Simulation summary

rhombohedral Ti3P2H2 in R-3m, #166; a learned potential, which relaxed it where DFT didn't; volume, as a learned potential alone relaxes it: 11.82 Å³ per atom; formation energy, as a learned potential alone relaxes it: -0.865 eV per atom; energy above rivals, as a learned potential alone relaxes it: 37 meV per atom
tetragonal SrHg5Te in P4/nmm, #129; a learned potential, which relaxed it where DFT didn't; volume, as a learned potential alone relaxes it: 27.55 Å³ per atom; formation energy, as a learned potential alone relaxes it: -0.488 eV per atom; energy above rivals, as a learned potential alone relaxes it: 89 meV per atom
cubic CaIr2Al in Fm-3m, #225; a learned potential, which relaxed it where DFT didn't; volume, as a learned potential alone relaxes it: 15.83 Å³ per atom; formation energy, as a learned potential alone relaxes it: -0.282 eV per atom; energy above rivals, as a learned potential alone relaxes it: 385 meV per atom
rhombohedral Sr3Hg11Te2 in R-3m, #166; a learned potential, which relaxed it where DFT didn't; volume, as a learned potential alone relaxes it: 27.26 Å³ per atom; formation energy, as a learned potential alone relaxes it: -0.605 eV per atom; energy above rivals, as a learned potential alone relaxes it: 45 meV per atom
tetragonal CaPb3F4 in P4/mmm, #123; a learned potential, which relaxed it where DFT didn't; volume, as a learned potential alone relaxes it: 18.69 Å³ per atom; formation energy, as a learned potential alone relaxes it: -2.293 eV per atom; energy above rivals, as a learned potential alone relaxes it: 180 meV per atom
Ti3NiB4 in Pmmm; a learned potential, which relaxed it where DFT didn't; volume, as a learned potential alone relaxes it: 9.71 Å³ per atom; formation energy, as a learned potential alone relaxes it: -0.850 eV per atom; energy above rivals, as a learned potential alone relaxes it: 24 meV per atom
monoclinic La2SiHI in C2/m, #12; a learned potential, which relaxed it where DFT didn't; volume, as a learned potential alone relaxes it: 25.60 Å³ per atom; formation energy, as a learned potential alone relaxes it: -1.013 eV per atom; energy above rivals, as a learned potential alone relaxes it: 49 meV per atom
HfTi2Sb in Cmcm; the learned potential PET-MAD, at its own relaxed structure and not DFT's; volume, as a learned potential alone relaxes it: 18.88 Å³ per atom; formation energy, as a learned potential alone relaxes it: -0.392 eV per atom; energy above rivals, as a learned potential alone relaxes it: 57 meV per atom
orthorhombic RbK2Te3 in Cmcm, #63; a learned potential, which relaxed it where DFT didn't; volume, as a learned potential alone relaxes it: 42.22 Å³ per atom; formation energy, as a learned potential alone relaxes it: -0.964 eV per atom; energy above rivals, as a learned potential alone relaxes it: 21 meV per atom
rhombohedral AgSn4Sb5 in R-3m, #166; a learned potential, which relaxed it where DFT didn't; volume, as a learned potential alone relaxes it: 26.77 Å³ per atom; formation energy, as a learned potential alone relaxes it: 0.015 eV per atom; energy above rivals, as a learned potential alone relaxes it: 44 meV per atom
hexagonal BaAu2Pb3 in P6/mmm, #191; a learned potential, which relaxed it where DFT didn't; volume, as a learned potential alone relaxes it: 28.14 Å³ per atom; formation energy, as a learned potential alone relaxes it: -0.255 eV per atom; energy above rivals, as a learned potential alone relaxes it: 108 meV per atom
hexagonal TiPb in P6/mmm, #191; a learned potential, which relaxed it where DFT didn't; volume, as a learned potential alone relaxes it: 23.11 Å³ per atom; formation energy, as a learned potential alone relaxes it: -0.068 eV per atom; energy above rivals, as a learned potential alone relaxes it: 70 meV per atom
tetragonal TaNbRhH2 in P4/nmm, #129; a learned potential, which relaxed it where DFT didn't; volume, as a learned potential alone relaxes it: 10.75 Å³ per atom; formation energy, as a learned potential alone relaxes it: -0.313 eV per atom; energy above rivals, as a learned potential alone relaxes it: 38 meV per atom
tetragonal LiRu2B2 in P4/mbm, #127; a learned potential, which relaxed it where DFT didn't; volume, as a learned potential alone relaxes it: 9.48 Å³ per atom; formation energy, as a learned potential alone relaxes it: -0.321 eV per atom; energy above rivals, as a learned potential alone relaxes it: -51 meV per atom
orthorhombic NaPtO2 in Pmmm, #47; the learned potential PET-MAD, at its own relaxed structure and not DFT's; volume, as a learned potential alone relaxes it: 11.71 Å³ per atom; formation energy, as a learned potential alone relaxes it: -1.033 eV per atom; energy above rivals, as a learned potential alone relaxes it: 135 meV per atom
tetragonal CsLiO in I4/mmm, #139; the learned potential PET-MAD, at its own relaxed structure and not DFT's; volume, as a learned potential alone relaxes it: 23.68 Å³ per atom; formation energy, as a learned potential alone relaxes it: -1.447 eV per atom; energy above rivals, as a learned potential alone relaxes it: 107 meV per atom